* SnOsZrMg [F4̄3m, #216], (311)-oriented surface: r2SCAN (remark: may be polar) surface energy γ 1.50 J m⁻²
* La2Y2O5 [R-3m]: r2SCAN ΔR between polarizations at 633 nm 11 points, imaginary part of the interband dielectric function averaged over 800–2500 nm 11.1, spectrally averaged (700–1350 nm) volume-normalised absorption of a small nanosphere in water 16.2 μm² per μm³, spectrally averaged (400–700 nm) volume-normalised absorption of a small nanosphere in water 27.8 μm² per μm³
* MgTl₂F₄ [I4/mmm, #139]: HSE06 computed bandgap 4.74 eV
* Pt₂La₂O₇ [Fd3̄m, #227]: HSE06 computed bandgap 2.54 eV
* GaSbSe₃ [R3m, #160]: DD-r2SCANH with spin-orbit coupling computed bandgap 0.76 eV
* MgAl3 [R-3m], spin-orbit: if heavy: linear response in r2SCAN electron-phonon coupling parameter λel-ph 0.42
* Mo5Ru [P-3m1], (02-21) surface: r2SCAN+rVV10 electron work function 3.94 eV
* Al₂TeO₆ [P3̄1m, #162], (101̄2)-oriented surface: r2SCAN (remark: may be polar) surface energy γ 1.93 J m⁻²